DFT results

- CdSn4Se5 (space group I4/mmm, No. 139): PET-OMat-S (machine-learned potential) frequency of the lowest Γ-point optical mode (negative values denote imaginary frequencies) -35.33 cm-1
- TiTaWAl (space group F-43m, No. 216): PET-OMat-S (machine-learned potential) mean atomic volume 16.6 Å3/atom
- Sc4IrNi2 (space group R-3m, No. 166): r²SCAN mean density of states in a window of roughly ±0.2 eV centred on EF 0.444 states/eV per atom
- Cs4BeP2 (space group R-3m, No. 166): HISS+SOC computed band gap 1.89 eV
- Ba8Sb5Te (space group I-4, No. 82), neutral antimony vacancy (site 2 of 2), 28-atom cell, from the pure elements: optB88-vdW (remark: doubtful: it includes the strain energy of another functional's geometry) energy of formation 1.94 eV
- CaAg2GeF8(010) surface (space group Cmmm, No. 65), 11.4 Å film: MS-B86bl EA 3.85 eV
- LiMg2InSe4 (space group Ama2, No. 40): r²SCAN strong optical absorption onset E_onset at 10 μm⁻¹ 3.143 eV, R(589 nm) 17.85 %, n(589 nm) 2.457, extinction coefficient at 589 nm 0.115, n(193 nm) 2.305, extinction coefficient at 193 nm 1.750
- RbCaSb, (100) surface slab, about 11 Å thick, with Mg for the outermost Ca: HSEsol computed band gap 1.48 eV
- MgScIrNi(110) surface (space group F-43m, No. 216), 4.4 Å film: HSE mean density of states in a window of roughly ±0.2 eV centred on EF 0.305 states/eV per atom
- SrPt5 (space group P6/mmm, No. 191), neutral argon interstitial, 36-atom cell: HSE mean density of states in a window of roughly ±0.4 eV centred on EF 0.500 states/eV per atom
- MgRh3B (space group Amm2), neutral Mg vacancy, 30-atom cell: r²SCAN maximum change in position of a host atom 0.397 Å
- CuNi5Te8 (space group I-4m2, No. 119), magnesium dopant on a nickel site (4-fold site), 1 in 10: PBEsol+DMFT largest local d moment surviving at long times in the paramagnet 0.132 μB, maximum equal-time d-shell moment 1.023 μB
- ordered In0.5Ga0.5N(100) surface (space group Pmc2_1, No. 26), 8.3 Å film: r2SCAN+SOC EA 4.54 eV
- SrPd2SnAs (space group Cmme, No. 67), silicon dopant on an arsenic site, 1 in 6: r²SCAN ΔE_sub 0.33 eV
- ZrNi4P2 (space group P4_2/mnm, No. 136): r²SCAN unit cell dimension a 6.891 Å, unit-cell parameter c 3.548 Å
- Ge3Se2Te (space group P3m1, No. 156): HSE computed maximum bandgap in the neighbourhood of the Fermi energy 0.683 eV, computed gap between the highest occupied and lowest unoccupied levels 0.683 eV
- Sr2HfTe4 (space group Pbam), (100) surface, 8.2 Å film: GGA-PBEsol EA 3.52 eV
- PdPtSb2 (space group P-3m1, No. 164), tin dopant on an antimony site, 1 in 18: HSE mean density of states in a window of roughly ±0.4 eV centred on EF 0.384 states/eV per atom
- Zn2ZrGe2(001) surface (space group Cmcm, No. 63), 3.8 Å film: r2SCAN+SOC (remark: doubtful) mean density of states in a window of roughly ±0.2 eV centred on EF 0.437 states/eV per atom
- CaMgTaN3 (space group P2_1/m, No. 11): HSE computed maximum bandgap in the neighbourhood of the Fermi energy 1.876 eV, computed gap between the highest occupied and lowest unoccupied levels 1.876 eV
- CaAu10Ag2 (space group P-1, No. 2), lithium dopant on a silver site, 1 in 4: GAM (remark: doubtful: it includes the strain energy of another functional's geometry) ΔE_sub -0.51 eV
- SnZrBr6 (space group R-3, No. 148): r²SCAN unit cell dimension a 6.908 Å, unit-cell parameter c 19.02 Å
- K2SBr6 (space group Fm-3m): MS0 reciprocal of the direction-averaged inverse hole effective mass 1.915 m_e
- GeO2(001) surface (space group C2/m, No. 12), 19.6 Å film: HSE mean nearest-neighbour distance 1.864 Å, film thickness (nucleus to nucleus) 19.86 Å, minimum interatomic distance 1.797 Å
- TiMo4S8Se2 (space group Cm, No. 8), 2D sheet, 1 layer: LDA (remark: doubtful: it includes the strain energy of another functional's geometry) ΔHf -0.99 eV atom⁻¹
- Ir2RhGa4 (space group I4/mmm, No. 139), neutral antisite rhodium on the iridium sublattice, 28-atom cell: HSE mean density of states in a window of roughly ±0.4 eV centred on EF 0.325 states/eV per atom
- TiNbWAl(110) surface (space group F-43m, No. 216), 4.5 Å film: HSE mean density of states in a window of roughly ±0.2 eV centred on EF 0.600 states/eV per atom
- Pt4PdCu4 (space group I4/mmm, No. 139): r²SCAN unit cell dimension a 8.003 Å, unit-cell parameter c 3.862 Å, crystallographic density Dx 15.32 g cm⁻³, mean nearest-neighbour distance 2.614 Å, minimum interatomic distance 2.561 Å
- CsMnCl3 (space group Pm-3m), neutral O interstitial, 30-atom cell: r²SCAN maximum change in position of a host atom 0.729 Å
- VIr2Al8 (space group Immm, No. 71): HSE mean density of states in a window of roughly ±0.4 eV centred on EF 0.126 states/eV per atom
- V3Ir(110) surface (space group Fm-3m, No. 225), 8.4 Å film: r²SCAN mean nearest-neighbour distance 2.519 Å, film thickness (nucleus to nucleus) 6.255 Å, minimum interatomic distance 2.483 Å
- TaTi2SnSe8 (space group P3m1, No. 156), bismuth dopant on a titanium site (site 2 of 2), 16.7% Bi: r2SCAN+rVV10+SOC mean density of states in a window of roughly ±0.4 eV centred on EF 0.318 states/eV per atom